DFT results

With r2SCAN+U+rVV10, we obtain for Tl2MnBr4Cl (P4/mmm) an unscreened Drude ħω_p of 1.67 eV, a minimum unscreened plasma energy over polarizations of 1.56 eV, a lowest volume plasmon energy Ep of 0.88 eV, an interband absorption onset energy of 4.06 eV, a width of the transparent window on the high-energy side of the plasmon of 3.18 eV and an opaque-surface solar absorptance α_sol of 85 %. Calculations on Au3MgCa2Ge4 (No. 115) with DFT-r2SCAN yield an unscreened Drude ħω_p of 4.26 eV, a minimum unscreened plasma energy over polarizations of 3.26 eV, a lowest volume plasmon energy Ep of 13.99 eV, an opaque-surface solar absorptance α_sol of 42 %, a luminous transmittance of a 10 nm thick film of 32 % and a hyperbolic bandwidth of 0.00 eV.